With MS1, we obtain for Ba4SbTe2Br (I4/mmm) a hole mass (harmonic mean over directions) of 0.450 m_e.